## α-cristobalite SiO2(101) with 4.9 single silanols per nm², reaction O-AlCl2* + OH → O-AlCl(OH)* + Cl (ligand's substitution by a radical; following O-H* + AlCl3 → O-AlCl2* + HCl; the grafted Al is bonded to one O and one OH of the surface), 1.63 nm² cell
rev-vdW-DF2//r2SCAN+rVV10 results
remark: not checked against measurements; an electron probably moves on adsorption; the surface has already gained unpaired spins
activation barrier (from the adsorbed state): 0.26 eV
overall barrier (largest rise from any state to a later one, desorption included): 0.66 eV

## bare (0001) face of ruthenium, reaction C2H5O* → C2H5* + O* at a full inhibitor layer of ethanol (bound by EtOH → C2H5O* + ½ H2; 5.7 per nm²), simulation cell cross-section 1.57 nm²
RPBE//r2SCAN+rVV10 results
remark: r2SCAN+rVV10 missed its lab check on layers' densities and losses; the reference surface relaxed to a lower form
activation barrier: 1.64 eV

## chlorinated monoclinic HfO2(-111), with 9.2 Cl per nm², ligand transfer Cl* + Zn(C2H5)2 → C2H5* + ZnCl(C2H5), which hands C2H5 to a top Hf atom (originally bonded to 4 O and 3 Cl), 1.31 nm² cell
HSE06-D3(BJ)//r2SCAN+rVV10 results
remark: r2SCAN+rVV10 missed its lab check on barriers; a lower path may exist; includes the strain of a crowded layer; the products lie above the transition state; the saddle covers only part of the step
activation barrier (from the adsorbed state): 1.07 eV
transition-state energy (relative to the separated reactants): 0.40 eV

## (2×1)-reconstructed Si0.5Ge0.5(100) surface with each dimer atom terminated by one chlorine atom, etch step (*Si)GeCl3 → *SiCl + GeCl2(g) (GeCl2 leaving; once the site has reacted with 2 HCl), before its 2.16 and 2.45 Å bonds break, the reacting Ge has bonded neighbors Cl at 2.15, 2.16, 2.16 Å and Si at 2.45 Å, simulation cell area 1.22 nm²
RPBE//r2SCAN+rVV10 results
remark: r2SCAN+rVV10 missed its lab check on barriers; includes the strain of a crowded layer; one random arrangement of the alloy
activation barrier: 0.61 eV

## hydroxylated hexagonal La2O3(0001), with 10.0 OH per nm², etch step *La + *OH + HBr(g) → *La-Br + H2O(g) (HBr turning OH into H2O), 1.20 nm^2 surface supercell
r2SCAN+rVV10 results
remark: not checked against measurements; a higher saddle may lie on the way; a lower path may exist; the saddle covers only a later part of the step; the saddle may be that of another motion; the surface has many forms, and lower ones may exist; the surface is metastable, as it has a lower form
activation barrier (from the start of the path): 0.76 eV
transition-state energy (relative to the separated reactants): -1.51 eV

## bare (10-10) surface of GaN, etch step CH3Cl(g) → CH3 (on 1 N) + Cl (on 1 Ga) (CH3Cl breaking its C-Cl bond), supercell cross-section 0.99 nm²
HSE06-D3(BJ)//r2SCAN+rVV10 results
remark: not checked against measurements
activation barrier (from the adsorbed state): 1.57 eV
transition-state energy (relative to the separated reactants): 0.74 eV
reverse barrier: 3.30 eV

## (111)-oriented silicon in which every top surface atom carries one H atom, etch step (*Si)GeH2F → *SiF + GeH2(g) (GeH2 leaving), supercell cross-section 1.15 nm²
HSE06-D3(BJ)//r2SCAN+rVV10 with a ωB97M-V cluster correction results
remark: r2SCAN+rVV10 missed its lab check on barriers; the products lie above the transition state; the saddle covers only part of the step
activation barrier: 1.45 eV
overall barrier (largest rise from any state to a later one, desorption included): 1.46 eV

## NH2/NH-terminated β-Si3N4(0001) (6.0 NH2/nm², 6.0 NH/nm²), etch step (*N)2(*NH)Si(CH3) + H2O(g) → (*N)2Si(CH3)(OH)···*NH2 (H2O adding across the Si-N back bond (to *NH)), supercell cross-section 1.50 nm²
HSE06-D3(BJ)//r2SCAN+rVV10 with a ωB97M-V cluster correction results
remark: r2SCAN+rVV10 missed its lab check on barriers
activation barrier (from the adsorbed state): 2.25 eV
transition-state energy (relative to the separated reactants): 1.77 eV
reverse barrier: 0.61 eV

## bare tetragonal W2N(001), of the β-Mo2N type, reaction aniline → C6H6N* + H* (by C-H scission, on the surface's metal atoms), 1.46 nm² cell
rev-vdW-DF2//r2SCAN+rVV10 results
remark: r2SCAN+rVV10 missed its lab check on barriers; its electronic state is in doubt; the slab has a lower form
activation barrier (from the adsorbed state): 0.57 eV
transition-state energy (relative to the separated reactants): -2.48 eV

## adsorbate-free GaP(110), reaction Mg (adatom) + Ga (top layer) → Mg (top layer) + Ga (adatom) (an adatom's exchange into the top layer), periodic surface cell, 1.25 nm²
RPBE//r2SCAN+rVV10 results
remark: not checked against measurements
activation barrier: 0.99 eV
reverse barrier (from an intermediate): 1.01 eV

## HfF4(100) plus one HfF4 unit, ligand transfer F* + AlCl(CH3)2 → CH3* + AlFCl(CH3), which hands CH3 to the added Hf atom (originally bonded to 6 F), 1.52 nm^2 surface supercell
RPBE//r2SCAN+rVV10 results
remark: r2SCAN+rVV10 missed its lab check on barriers; a higher saddle may lie on the way; the barrier may be largely the molecule's release from another site
activation barrier (from the adsorbed state): 0.73 eV
transition-state energy (relative to the separated reactants): 0.60 eV
reverse barrier (from the adsorbed products): 0.82 eV
overall barrier (largest rise from any state to a later one, desorption included): 0.73 eV

## Al2O3(0001) (α phase, bare surface), ligand transfer O* + CF4 → O-CF3* + F*, which hands F to a top Al atom (originally bonded to 3 O), 1.37 nm^2 surface supercell
HSE06-D3(BJ)//r2SCAN+rVV10 results
remark: not checked against measurements
activation barrier (from the adsorbed state): 1.89 eV
transition-state energy (relative to the separated reactants): 1.56 eV
overall barrier (largest rise from any state to a later one): 1.89 eV

## H-covered Si0.75Ge0.25(001)-2×1, strained to the lattice of Si (−1.0%), reaction H* + H* → H2(g) (recombinative desorption) at the two atoms of one dimer (Si-H and Si-H), 2.36 nm² cell
HSE06-D3(BJ)//r2SCAN+rVV10 results
remark: r2SCAN+rVV10 missed its lab check on barriers; one random arrangement of the alloy
activation barrier: 2.64 eV
reverse barrier (from the adsorbed products): 0.56 eV

## otherwise H-covered Si(001)-2×1, with one P atom just under the site, reaction Ge2H6(g) → GeH3* + GeH3* (dissociative adsorption) at the two atoms of one dimer (bare Si and bare Si), 2.36 nm² cell
rev-vdW-DF2//r2SCAN+rVV10 results
remark: r2SCAN+rVV10 missed its lab check on barriers; a lower path may exist
activation barrier (from the adsorbed state): 0.57 eV
transition-state energy (relative to the separated reactants): 0.14 eV
reverse barrier: 1.74 eV
overall barrier (largest rise from any state to a later one): 0.57 eV

## alpha-AlF3 (01-12), 6-fold coordinated site, ligand transfer F* + BCl3 → Cl* + BFCl2, which hands Cl to a top Al atom (originally bonded to 6 F; already with 2 Cl in place of as many F), 1.92 nm^2 surface supercell
RPBE//r2SCAN+rVV10 results
remark: r2SCAN+rVV10 missed its lab check on barriers; a higher saddle may lie on the way; the barrier may be largely the molecule's release from another site; this method's largest rise lies between other states
activation barrier (from the adsorbed state): 2.20 eV
transition-state energy (relative to the separated reactants): 2.36 eV
reverse barrier (from the adsorbed products): 0.33 eV

## AlN(0001), with NH2 on three in four of the top Al atoms and NH3 on the rest, reaction N-H* + HfCpCl3 → N-Hf(C5H5)Cl2* + HCl (HfCpCl3 = trichloro(cyclopentadienyl)hafnium), 1.00 nm² cell
r2SCAN+rVV10 results
remark: this method missed its lab check on barriers; the polar slab has an unscreened field
activation barrier (from the adsorbed state): 1.02 eV
transition-state energy (relative to the separated reactants): 0.37 eV

## bare TiN(100) surface, reaction [C4H9S]* + Ru(EtCp)(dmpd) → dmpd* + [C4H9S]Ru(EtCp) (Ru(EtCp)(dmpd) = (2,4-dimethylpentadienyl)(ethylcyclopentadienyl)ruthenium) at a full inhibitor layer of butanethiol (bound by BuSH → C4H9S* + ½ H2; 5.6 per nm²), less one molecule per cell,, simulation cell cross-section 1.78 nm²
r2SCAN+rVV10 results
remark: not checked against measurements; from a constrained structure, not a true saddle; its electronic state is in doubt; the reference layer relaxed to a lower form
activation barrier (from the adsorbed state): 5.78 eV

## H/Ge(100)-(2×1) at one H per dimer atom, reaction Ge-H* + SiH2Cl2 → Ge-SiH2Cl* + HCl, simulation cell cross-section 1.28 nm²
HSE06-D3(BJ)//r2SCAN+rVV10 results
remark: r2SCAN+rVV10 missed its lab check on barriers
activation barrier (from the adsorbed state): 1.69 eV
transition-state energy (relative to the separated reactants): 1.25 eV

## Ti(0001) with 5.1 Cl per nm² on its terrace, etch step *TiCl3 + *Cl → TiCl4(g) (the Ti is an adatom, and takes Cl from the terrace), 1.19 nm² cell
rev-vdW-DF2//r2SCAN+rVV10 results
remark: not checked against measurements; its electronic state is in doubt; r2SCAN+rVV10's magnetism here may be an artefact
activation barrier: 0.49 eV
reverse barrier (from the adsorbed products): 0.21 eV
overall barrier (largest rise from any state to a later one, desorption included): 5.36 eV

## a-TiO2 slab with 4.1 surface OH per nm², reaction AcOH → OAc* + H* (by O-H scission; AcOH = acetic acid), simulation cell cross-section 1.46 nm²
HSE06-D3(BJ)//r2SCAN+rVV10 results
remark: r2SCAN+rVV10 missed its lab check on barriers; one patch of a glass that a learned potential made
activation barrier (from the adsorbed state): 0.27 eV
transition-state energy (relative to the separated reactants): -1.06 eV

## amorphous Si2N2O with NH2, OH and NH surface densities of 1.7, 3.4 and 3.4 nm⁻², respectively, etch step (*NH)2(*O)SiF + HF(g) + NH3(g) → (*NH)(*O)SiF2 + *NH2 + NH3(g) (HF breaking the Si-N back bond, with NH3 as the proton's relay), before its 1.71 Å bond breaks, the reacting Si has bonded neighbors F at 1.59 Å, O at 1.64 Å and N at 1.69 and 1.71 Å, simulation cell area 1.18 nm²
rev-vdW-DF2//r2SCAN+rVV10 results
remark: r2SCAN+rVV10 missed its lab check on barriers; its edge-sharing tetrahedra may be unusually reactive; one patch of a glass that a learned potential made; one site of one small amorphous model; the surface is metastable, as it has a lower form
activation barrier (from the adsorbed state): 0.38 eV
transition-state energy (relative to the separated reactants): -0.89 eV
reverse barrier (from the adsorbed products): 0.64 eV
overall barrier (largest rise from any state to a later one, desorption included): 0.38 eV

## borosilicate glass (Si30B8O72 model, Si:B = 15:4), reaction B-O + H2O → B-OH + H-O of one molecule with one B-O bond, bond with the minimum transition-state energy among those sampled
r2SCAN on r2SCAN+rVV10 geometries results
remark: barely checked against measurements; the glass is a bond-switching model; probably about 0.2 eV too low, to judge by coupled cluster on molecules
activation barrier (from the molecule's lowest state beside the bond): 0.83 eV

## adsorbate-free, SrO-terminated (001) slab of tetragonal SrTiO3, etch step PF3(g) → F (on 3 Sr and 1 Ti) + PF2 (on 1 O and 2 Sr) (PF3 breaking its P-F bond), 1.21 nm^2 surface supercell
RPBE//r2SCAN+rVV10 results
remark: not checked against measurements; the path starts from an adduct; the saddle covers only a later part of the step; the saddle may be that of another motion
activation barrier (from the start of the path): -0.32 eV
transition-state energy (relative to the separated reactants): -2.36 eV
overall barrier (largest rise from any state to a later one): 0.00 eV

## Al(111) with a terrace Cl density of 0.9 per nm², etch step *Al + *Cl → AlCl(g) (the Al is an adatom, and takes Cl from the terrace), 1.10 nm^2 surface supercell
rev-vdW-DF2//r2SCAN+rVV10 results
remark: not checked against measurements; the saddle may be that of another motion
activation barrier: 0.03 eV
reverse barrier (from the adsorbed products): 0.06 eV
overall barrier (largest rise from any state to a later one, desorption included): 1.07 eV

## clean Si(001)-2×1, reaction BH3(g) → BH2* + H* (dissociative adsorption; BH2 goes to the Sn atom and H to the Si atom) at the two atoms of one dimer (bare Si and bare Sn), 2.36 nm² cell
RPBE//r2SCAN+rVV10 results
remark: r2SCAN+rVV10 missed its lab check on barriers
activation barrier (from the adsorbed state): 0.27 eV
transition-state energy (relative to the separated reactants): -0.89 eV
reverse barrier: 0.19 eV

## W(110) with a terrace F density of 8.0 per nm², etch step *WF5 + *F → WF6(g) (the W is an adatom, and takes F from the terrace), 1.13 nm^2 surface supercell
rev-vdW-DF2//r2SCAN+rVV10 results
remark: not checked against measurements; a higher saddle may lie on the way
activation barrier: 1.54 eV
reverse barrier (from the adsorbed products): 0.08 eV
overall barrier (largest rise from any state to a later one, desorption included): 2.55 eV

## a-Ta2O5 slab with 4.7 surface OH per nm², reaction RuCp2 → Ru(C5H5)* + C5H5* (RuCp2 = bis(cyclopentadienyl)ruthenium), simulation cell cross-section 1.27 nm²
ωB97M-V//r2SCAN+rVV10 results
remark: r2SCAN+rVV10 missed its lab check on barriers; one patch of a glass that a learned potential made; the saddle may be that of another motion; the slab has a lower form
activation barrier (from the adsorbed state): 2.74 eV
transition-state energy (relative to the separated reactants): 1.54 eV

## OH-covered Cu2O(100) (5.6 bridging OH per nm²), a model for native Cu oxide, reaction C5H7O2* + H2 → Hacac + H* at a full inhibitor layer of acetylacetone (enol) (bound by Hacac + OH* → C5H7O2* + H2O; 2.8 per nm²), simulation cell cross-section 1.43 nm²
rev-vdW-DF2//r2SCAN+rVV10 results
remark: r2SCAN+rVV10 missed its lab check on layers' densities and losses; a higher saddle may lie on the way
activation barrier (from the adsorbed state): 0.97 eV
transition-state energy (relative to the separated reactants): 0.92 eV

## amorphous MoO3 with 4.1 OH per nm² (a model of molybdenum's native oxide), carrying the product of Mo(CO)6 → Mo(CO)5* + CO, reaction Mo(CO)5* + H2 → Mo(CO)5(H2) (which leaves the surface), simulation cell cross-section 1.46 nm²
rev-vdW-DF2//r2SCAN+rVV10 results
remark: not checked against measurements; from a constrained structure, not a true saddle; one patch of a glass that a learned potential made; the precursor's own reaction is doubtful
activation barrier (from the adsorbed state): 0.66 eV
transition-state energy (relative to the separated reactants): 0.54 eV

## hydroxylated wurtzite ZnO(0001) with 5.6 bridging OH/nm², reaction O-H* + Sn(OMe)4 → O-Sn(OMe)3* + MeOH (first ligand exchange), periodic surface cell, 1.08 nm²
ωB97M-V//r2SCAN+rVV10 results
remark: r2SCAN+rVV10 missed its lab check on barriers; other bonds change too; the polar slab has an unscreened field
activation barrier (from the adsorbed state): 0.72 eV
overall barrier (largest rise from any state to a later one, desorption included): 1.26 eV

## non-crystalline Al3O3N, reaction Al-O + H2O → Al-OH + H-O of one molecule with one Al-O bond, single representative site, d(Al–O) = 1.79 Å, attacked Al coordination: 2 O + 2 N, leaving O coordination: 3 Al, ∠Al–O–Al = 89° and 131° to the breaking bond
r2SCAN on r2SCAN+rVV10 geometries results
remark: barely checked against measurements; a learned potential made the glass; other bonds change too; probably about 0.2 eV too low, to judge by coupled cluster on molecules; the search is unsure in glasses with a metal; includes the molecule's move from another atom, where it may react more easily; the attacked bond doesn't fully break
activation barrier (from the molecule's lowest state beside the bond): 0.62 eV

## bare (111) face of platinum, reaction SiMe3(NMe2) → SiMe3* + NMe2* (SiMe3(NMe2) = (dimethylamino)trimethylsilane), simulation cell cross-section 1.07 nm²
rev-vdW-DF2//r2SCAN+rVV10 results
remark: r2SCAN+rVV10 missed its lab check on barriers; its electronic state is in doubt
activation barrier (from the adsorbed state): 0.97 eV
transition-state energy (relative to the separated reactants): -0.23 eV